Simulation summary

Formula  Symmetry  Functional  Result
ThSe$_{3}$  P2$_{1}$/m  the learned potential PET-MAD, at DFT's structures  MLIP formation energy -1.645 eV/atom
ScAlTeO6  P312  the learned potential PET-OMATPES (at r2SCAN's structures)  MLIP formation energy -2.608 eV/atom; energy above the mixture or the other candidate (machine-learning potential) 22 meV/atom; pressure predicted by a machine-learning interatomic potential for the DFT-relaxed cell -0.4 GPa